DFT results

Task: estimate the HSE06 hybrid DFT result for the Sc–F complex (Sc$_{Hf}$–F$_{O}$) in polar orthorhombic HfO$_{2}$ (Pca2$_{1}$) (charge +1, spin 1/2, on the O site with 3 Hf at a mean 2.10 Å, about C1 symmetry, nucleus: O with 2 Hf at 2.14 to 2.24 Å and 1 Sc at 2.27 Å, with the most spin) (remark: a lower, rearranged state exists; the electron may be partly the host's own).
Answer: ¹⁷O principal hyperfine coupling constant (smallest in magnitude) 72.6 MHz, principal component of A(¹⁷O) with the second-largest magnitude 73.8 MHz, ¹⁷O principal hyperfine coupling constant (largest in magnitude) -290 MHz and A$_{iso}$^core(¹⁷O) 103 MHz

Q: What does HSE06 hybrid DFT give for Zr-site Cd in monoclinic ZrO$_{2}$ (P2$_{1}$/c) (charge -1, spin 1/2, about C1 symmetry, nucleus: O with 2 Zr at 1.99 to 2.06 Å and 1 Cd at 2.16 Å, 2.77 Å from the atom with the most spin) (remark: this charge is never the stable one)?
A: The ¹⁷O principal hyperfine coupling constant (smallest in magnitude) is -4.48 MHz, the principal component of A(¹⁷O) with the second-largest magnitude is -4.61 MHz, the ¹⁷O principal hyperfine coupling constant (largest in magnitude) is -23.4 MHz and the A$_{iso}$^core(¹⁷O) is 5.28 MHz.

Q: What does HSE06 hybrid DFT give for Ga-site Ag in beta-Ga$_{2}$O$_{3}$ (C2/m) (charge +1, spin 1/2, on the Ga site with 6 O at a mean 2.00 Å, about C1 symmetry, nucleus: O with 3 Ga at 1.87 to 2.04 Å and 1 Ag at 2.22 Å, 4.36 Å from the atom with the most spin)?
A: The ¹⁷O principal hyperfine coupling constant (smallest in magnitude) is -21.1 MHz, the principal component of A(¹⁷O) with the second-largest magnitude is -21.2 MHz, the ¹⁷O principal hyperfine coupling constant (largest in magnitude) is -108 MHz and the A$_{iso}$^core(¹⁷O) is 24.6 MHz.

Q: What does HSE06 hybrid DFT give for the Sn–Mg complex (Sn$_{In}$–Mg$_{In}$) in bixbyite In$_{2}$O$_{3}$ (charge +1, spin 1/2, on the In site with 6 O at a mean 2.18 Å and the In site with 6 O at a mean 2.19 Å, about C1 symmetry, nucleus: O with 1 Mg at 2.09 Å and 2 In at 2.29 Å, with the most spin)?
A: The ¹⁷O principal hyperfine coupling constant (smallest in magnitude) is 64.2 MHz, the principal component of A(¹⁷O) with the second-largest magnitude is 66.4 MHz, the ¹⁷O principal hyperfine coupling constant (largest in magnitude) is -276 MHz and the A$_{iso}$^core(¹⁷O) is 98.5 MHz.

Q: What does HSE06 hybrid DFT give for Ti-site Cr in antiferrodistortive SrTiO$_{3}$ (charge +1, spin 1/2, about C1 symmetry, nucleus: O with 1 Ti at 1.83 Å, 1 Cr at 2.11 Å and 3 Sr at 2.67 to 2.78 Å, 2.11 Å from the atom with the most spin) (remark: some of the distortion may be the host's own)?
A: The ¹⁷O principal hyperfine coupling constant (smallest in magnitude) is -0.10 MHz, the principal component of A(¹⁷O) with the second-largest magnitude is 0.66 MHz, the ¹⁷O principal hyperfine coupling constant (largest in magnitude) is -4.96 MHz and the A$_{iso}$^core(¹⁷O) is 0.46 MHz.

Task: estimate the HSE06 hybrid DFT result for Ge-site Rh in argutite (GeO$_{2}$) (charge +1, spin 1, about D2h symmetry, nucleus: O with 3 Ge at 1.88 to 1.91 Å, 3.45 Å from the atom with the most spin, mean of 4 alike).
Answer: ¹⁷O principal hyperfine coupling constant (smallest in magnitude) -0.70 MHz, principal component of A(¹⁷O) with the second-largest magnitude -1.58 MHz, ¹⁷O principal hyperfine coupling constant (largest in magnitude) -2.87 MHz and A$_{iso}$^core(¹⁷O) 0.51 MHz

Task: estimate the HSE06 hybrid DFT result for the vacancy–vacancy complex (V$_{O}$–V$_{O}$) in zircon-type ZrSiO$_{4}$ (charge -1, spin 1/2, about C2 symmetry, nucleus: O with 1 Si at 1.62 Å and 2 Zr at 2.13 to 2.26 Å, 3.96 Å from the atom with the most spin, mean of 2 alike) (remark: this charge is never the stable one).
Answer: ¹⁷O principal hyperfine coupling constant (smallest in magnitude) -5.31 MHz, principal component of A(¹⁷O) with the second-largest magnitude -5.37 MHz, ¹⁷O principal hyperfine coupling constant (largest in magnitude) -8.46 MHz and A$_{iso}$^core(¹⁷O) 0.60 MHz

Task: estimate the HSE06 hybrid DFT result for Zn-site Rh in wurtzite ZnO (P6$_{3}$mc) (charge +1, spin 1, about C3v symmetry, nucleus: O with 3 Zn at 2.01 Å and 1 Rh at 2.07 Å, 2.07 Å from the atom with the most spin).
Answer: ¹⁷O principal hyperfine coupling constant (smallest in magnitude) -1.73 MHz, principal component of A(¹⁷O) with the second-largest magnitude -1.73 MHz, ¹⁷O principal hyperfine coupling constant (largest in magnitude) 2.61 MHz and A$_{iso}$^core(¹⁷O) -0.51 MHz